Simulation summary

Ca3Y2SiS4 [C2/m] by DFT (r2SCAN) → mass density 3.21 g cm⁻³, formation energy with respect to competing phases 122 meV atom⁻¹, cohesive energy 5.11 eV/atom
AgMgIn2V3O12 [#15] by DFT (PBEsol) → mass density 4.57 g cm⁻³, formation energy with respect to competing phases 9 meV atom⁻¹